| crystal | symmetry | functional | formation energy [eV atom⁻¹] |
|---|---|---|---|
| tetragonal Yb$_{2}$GaPO$_{6}$ | I4/m, #87 | r2SCAN | -2.54 |